Calculated properties

At the binary-encounter-Bethe (BEB) theory on G0W0 levels//ωB97X-D3(BJ) level, gaseous AlMe2(StBu) (name: (tert-butanethiolato)dimethylaluminium) (remark: not checked against measurements) shows an electron energy at the peak of the ionization cross section of 67 eV. According to ωB97M-V//ωB97X-D3(BJ), the gas-phase insertion GeH4 + SiF2 → GeH3SiHF2 has a Eckart tunneling factor at the highest transition state (100 °C) of 1.3, a Eckart tunneling factor at the highest transition state (200 °C) of 1.2, a Eckart tunneling factor at the highest transition state (300 °C) of 1.1 and a Eckart tunneling factor at the highest transition state (400 °C) of 1.1.